Calculated properties

Calculations on a 3-atom W cluster on θ-TaN(0001) terminated by one monolayer of NH in the next N positions with DFT-PBEsol (remark: an idealized termination; the same calculation in r2SCAN+rVV10 missed its lab check; reactions weren't searched for, so a lower one may exist) yield an energy of a form that breaks surface bonds, relative to the lowest intact form of -4.87 eV.
With transition-state theory on PBEsol, we obtain for an isolated Pt adatom on Pt(111) biaxially stretched by 1.5% (remark: not checked against measurements) a rate per path of hopping in the easiest direction (25 °C) of 2e+06 s⁻¹, a rate per path of hopping in the easiest direction (100 °C) of 3.3e+07 s⁻¹, a rate per path of hopping in the easiest direction (250 °C) of 8e+08 s⁻¹ and a rate per path of hopping in the easiest direction (400 °C) of 4.7e+09 s⁻¹.
Calculations on the nickel-containing Σ = 3 (112)[1-10] symmetrical tilt boundary in face-centred cubic Rh (boundary loaded with 1.41 solute atoms per nm²) with DFT-r2SCAN (remark: this method missed its lab check) yield a segregation energy from its most stable site in bulk Rh (negative if bound) (most stable site) of -0.13 eV.
Calculations on Al on Zr's site next to N on O's site in HfZrO4 (Pc) (polar orthorhombic phase, Hf and Zr in alternate (001) planes, charge +1, spin 1/2, on the O site with 1 Hf and 2 Zr at a mean 2.11 Å, about C1 symmetry, nucleus: O with 1 Al at 1.92 Å and 2 Hf at 2.06 to 2.13 Å, 2.68 Å from the atom with the most spin) with r2SCAN on HSE06 geometries (remark: in a test radical the isotropic part was over 25% off the all-electron value) yield an isotropic ¹⁷O hyperfine coupling a of -6.24 MHz and an axial ¹⁷O hyperfine coupling b (A∥ = a + 2b) of -3.54 MHz.
With ωB97M-V/C-PCM//B3LYP-D4, we obtain for the cleavage of the Ge–O bond by H₃PO₄ in water for the Ge(OH)₃-OSiH₃ cluster model of oxidized SiGe (microsolvated by 2 extra waters, 1 mol/L etchant, associative route) (remark: this method missed its lab check) a Gibbs energy barrier at 25 °C (largest rise from the reactants or any minimum reached first) of 41.3 kJ/mol and a log10 of the Eyring rate per bond in s⁻¹ (25 °C, 1 mol/L of etchant) of 5.6.
Calculations on a N-for-O substitution in cubic scandium sesquioxide (Ia-3) (charge -1, C1 symmetry, local vibrational mode: the only one) with HSE06 at r2SCAN's lattice (remark: its lab check passed, but had no case like this; may lie within the host's longitudinal optical band) yield a harmonic wavenumber of 746 cm-1.
With DFT-PBEsol, we obtain for polar orthorhombic (Pca21) ZrO₂ with Ga on 6.25% of the cation sites and compensating vacancies on 1.56% of the O sites (in-plane cell vectors of the polar phase's (001) plane scaled by +2% biaxial strain, own orientation of lowest energy, one special quasi-random Zr₃₀Ga₂O₆₃ cell) (remark: not checked against measurements) a shortest edge of the pseudocubic cell of 4.981 Å, a middle edge of the pseudocubic cell of 5.142 Å and a longest edge of the pseudocubic cell of 5.352 Å.
Calculations on the reaction Si-Si + HCl → Si-Cl + H-Si of one molecule with one Si-Si bond in Si-rich a-SiN:H with 13 at.% H (Si₅₂N₅₆H₁₆ model) (at a 2.28 Å bond chosen as representative, where the Si under attack is bound to 2 N and 2 Si and the departing Si to 2 N and 2 Si, the latter's back bonds at 86°, 102° and 119° to the bond) with rev-vdW-DF2 on r2SCAN+rVV10 geometries (remark: not checked against measurements; the glass is a bond-switching model) yield an energy of the molecule beside the bond before it reacts (relative to the free gas and the empty glass) of 0.21 eV.
Calculations on a C-for-O substitution neighboring interstitial H in monoclinic gallium sesquioxide (3-fold Ga-coordinated O site, mean distance 1.91 Å, total magnetic moment 1 μB for q = 0 and 0 μB for q = -1) with HISS (remark: one charge is never the lowest (negative U); this method missed its lab check) yield a transition level above valence band (0/-1) of 3.12 eV and a transition level below conduction band (0/-1) of 2.27 eV.
With HISS, we obtain for a V_O–Cl complex near the a-HfO₂/1L-WSe₂ interface (2.0 Å into the a-HfO₂ from interface 1) (remark: one site in one model; not checked against measurements) a binding energy (positive if bound) relative to a free Cl atom (charge +1 before and after) of 5.34 eV.
With a collision-limit estimate on r2SCAN-D4//PBE0-D3(BJ), we obtain for the gas-phase reaction Hf(NHtBu)(OMe)3 → Hf(OMe)3 + NHtBu (remark: not checked against measurements) a log10 of an upper bound on the high-pressure rate constant in s⁻¹ (200 °C) of -21.9, a log10 of an upper bound on the high-pressure rate constant in s⁻¹ (300 °C) of -14.4 and a log10 of an upper bound on the high-pressure rate constant in s⁻¹ (400 °C) of -9.2.
With DFT-r2SCAN, we obtain for K on Au's site in Au (Fm-3m) a Bader charge of K of 0.68 e, a magnetic moment of K of 0 μB, a relaxation volume of 11.5 Å³ and a shortest K-Au distance of 3.02 Å.